DFT results

Formula  Space group  System  Method  Remark  Result
quartz-type GeO₂  -  Au interstitial defect  DD-RSH-CAM  a lower state may be missing; this method missed its lab check on levels  full width at half maximum of the emission band at 300 K for electron capture at charge +2 0.71 eV
HfZrO₄  Cmmm  Ce dopant on a Zr site  DD-RSH-CAM  not checked against measurements  full width at half maximum of the emission band at 300 K for hole capture at charge -1 0.81 eV
luzonite-type Ga₃AlAs₄  -  Cr dopant on an Al site, chemically ordered alloy  DFT-HSE06  this method missed its lab check on levels  full width at half maximum of the emission band at 300 K for electron capture at charge 0 0.22 eV
Ga₃AlP₄  P4̄3m  Ca dopant on a Ga site, chemically ordered alloy  DFT-HSE06  not checked against measurements  full width at half maximum of the emission band at 300 K for electron capture at charge 0 0.27 eV
Al₂SbAs  P4̄m2  Ru dopant on an Al site, chemically ordered alloy  DFT-HSE06  -  full width at half maximum of the emission band at 300 K for electron capture at charge +1 0.24 eV
stibnite Sb₂S₃  Pnma  Ta dopant on a Sb site, Wyckoff position 4c, coordinated by 5 S at an average distance of 2.70 Å  DFT-HSE06  a lower state may be missing  full width at half maximum of the emission band at 300 K for hole capture at charge +1 0.33 eV
rhombohedral YOF  -  Se dopant on an O site  DD-RSH-CAM  a charge may not be stable; the carriers may be the host's own  full width at half maximum of the emission band at 300 K for hole capture at charge -1 0.71 eV
hafnon (HfSiO₄)  -  Ag dopant on a Hf site  DD-RSH-CAM  -  full width at half maximum of the emission band at 300 K for hole capture at charge -3 0.72 eV